HSE run on orthorhombic Bi2HgSe2Cl4 [Pnnm] finished: calculated minimum direct band gap = 3.05 eV
r2SCAN+rVV10 run on NaAl(CN2)2 [C2/m] finished: calculated minimum direct band gap = 4.48 eV